Compound  Symmetry  Case  Theory  Remark  Result
4H-SiC  P63mc  Be on Si's site next to interstitial H  HSE06  shallow levels aren't counted  maximum stable defect charge q 0 e; most negative stable charge state -1 e
m-HfO2  -  S–F defect pair (S_O–F_O)  HSE06  F_O–S_O(+7) is lower with its parts further apart; F_O–S_O(+7) may not be converged; a level of F_O–S_O may be missing; shallow levels aren't counted  maximum stable defect charge q 7 e